Computed values

r2SCAN+rVV10 with HSE06 band edges gives interstitial Cr in zinc-blende InP (F-43m) (in the growth that favours it most) (remark: further charges may be stable) a formation energy with Fermi level in mid gap of 1.57 eV.
r2SCAN with HSE06 band edges predicts that C on O's site in Al17O21N3 (P1) (site 1a at 0.15 0.9 0.17) (remark: further charges may be stable) has a unpaired electrons (charge +4) of 0.00, a unpaired electrons (charge +1) of 1, a unpaired electrons (charge 0) of 0.00, a unpaired electrons (charge -1) of 1 and a unpaired electrons (charge -2) of 0.00.
r2SCAN with HSE06 band edges predicts that Sb on Mo's site in MoO3 (P63/m) has a zero phonon line (hole capture at charge -1) of 2.68 eV, a relaxation energy (hole capture at charge -1) of 1.32 eV, a mean phonon energy (hole capture at charge -1) of 61 meV, a lower bound on the Huang Rhys factor (hole capture at charge -1) of 21.5, a classical barrier to nonradiative capture (hole capture at charge -1) of 0.35 eV and an emission peak if radiative (hole capture at charge -1) of 1.36 eV.
r2SCAN gives the random-alloy phase of Y0.7Sc1.3Si2O7 (C2/m) (remark: The cell didn't keep the structure that is given, since the atoms of one kind of site moved 0.12 Å together, so its values are those of a distorted form) a mean lengths of the given structures bonds (Y–O) of 2.26 Å and a mean lengths of the given structures bonds (Sc–O) of 2.13 Å.
r2SCAN predicts that La4Ge3 (211) (I-43d) (top layer La, then Ge) has a work function of 2.48 eV.
HSE06 predicts that a pair made of an Al substitutional on Mg and an interstitial H atom in magnesium monoxide (MgO) (Fm-3m) has a metastable transition level above valence band (+2/+1) of 5.10 eV, a metastable transition level below conduction band (+2/+1) of 1.44 eV, a metastable transition level above valence band (+1/0) of 3.56 eV and a metastable transition level below conduction band (+1/0) of 2.98 eV.
HSE06 predicts that a pair made of an In substitutional on Ga and a Ga vacancy in β-gallium sesquioxide (remark: In_Ga–v_Ga(+1) can rearrange into a lower defect; In_Ga–v_Ga can rearrange into a lower defect; the host may rearrange around In_Ga–v_Ga(+1)) has a transition level above valence band (+1/0) of 0.76 eV and a transition level below conduction band (+1/0) of 3.42 eV.
r2SCAN with HSE06 band edges predicts that Cl on O's site in SbO(AsO4) (P212121) (site 4a at 0.05 0.5 0.97) has a zero phonon line (hole capture at charge -1) of 2.56 eV, a relaxation energy (hole capture at charge -1) of 0.93 eV, a mean phonon energy (hole capture at charge -1) of 62 meV, a lower bound on the Huang Rhys factor (hole capture at charge -1) of 14.9, a classical barrier to nonradiative capture (hole capture at charge -1) of 0.71 eV and an emission peak if radiative (hole capture at charge -1) of 1.63 eV.
HSE06 predicts that alpha-diboron trioxide (01-11) (P3_121) (top layer BO2, then O, from the bulk band edges) has an ionization potential of 9.57 eV.
r2SCAN gives ZnBeO2 (102) (I-42d) (top layer O, then Zn2Be2O2) an outer atoms move out from slab middle (O) of -0.04 Å.
r2SCAN with HSE06 band edges gives interstitial Hf in Hf3O3N2 (Cm) an emission width at 300 K (hole capture at charge +3) of 0.56 eV.
r2SCAN gives Y2Rh2In3 (001) (C2/m) (top layer In, then Y) an outer atoms move out from slab middle (In) of -0.16 Å.
r2SCAN+U predicts that Ba2MnB6O12 (R-3) has a formation energy of -2.85 eV per atom.
r2SCAN gives BaPtAuSn2 (100) (P4/nmm) (top layer BaPtAuSn2, then BaPtAuSn2) a work function of 3.74 eV.
r2SCAN+rVV10 gives AuSnAs (110) (C2) (top layer half a layer of Sn, then As) a work function of 4.60 eV.
r2SCAN predicts that a dilute Cr impurity in B2 TiRe (remark: it replaces Re) has a heat of solution at saturation of 0.14 eV, a change of volume of 1.0 Å³ per solute atom and a solute moment of 2.8 μB.
r2SCAN predicts that the (100) surface of LiAsO3 (C2/c) (ending in half a plane of Li over O, from the bulk band edges) has an ionization potential of 6.55 eV.
r2SCAN+rVV10 with HSE06 band edges predicts that a Ca substitutional on Na in Na14Mg2Te9 (P-3) (site 6g at 0.02 0.35 0.09, in the growth that favours it most) has a formation energy with Fermi level in mid gap of 0.14 eV.
r2SCAN with HSE06 band edges predicts that interstitial Cl in matlockite-type strontium chloride fluoride (in the growth that favours it most) (remark: further charges may be stable) has a formation energy with Fermi level in mid gap of 2.81 eV.
r2SCAN with HSE06 band edges predicts that N on O's site in Li3NbO4 (I-43m) (site 8c at 0.11 0.11 0.11) (remark: further charges may be stable) has a transition level above valence band (+3/+2) of 1.45 eV, a transition level below conduction band (+3/+2) of 4.06 eV, a transition level above valence band (+2/0) of 1.58 eV, a transition level below conduction band (+2/0) of 3.93 eV, a transition level above valence band (0/-1) of 2.02 eV and a transition level below conduction band (0/-1) of 3.50 eV.
HSE06 predicts that a S substitutional on F in strontium hexafluorozirconate (SrZrF6) (Cmme) (site 8m at 0 0.08 0.15) (remark: further charges may be stable) has a transition level above valence band (+3/+1) of 3.41 eV, a transition level below conduction band (+3/+1) of 5.31 eV, a transition level above valence band (+1/0) of 4.27 eV, a transition level below conduction band (+1/0) of 4.45 eV, a transition level above valence band (0/-1) of 4.30 eV and a transition level below conduction band (0/-1) of 4.42 eV.
r2SCAN+rVV10 with HSE06 band edges predicts that Mg on In's site in InAlSb2 (R3m) (in the growth that favours it most) has a formation energy with Fermi level at valence band top (charge 0) of 0.70 eV and a formation energy with Fermi level at valence band top (charge -1) of 0.73 eV.
r2SCAN with HSE06 band edges gives a F substitutional on O in Sr3GeO5 (P4/ncc) (site 4c at 0.25 0.25 0.21, in the growth that favours it most) a formation energy with Fermi level in mid gap of -0.59 eV.
r2SCAN+rVV10 with HSE06 band edges predicts that a Mg substitutional on Ga in AgZnGaTe3 (Cm) (in the growth that favours it most) (remark: further charges may be stable) has a formation energy with Fermi level in mid gap of 0.06 eV.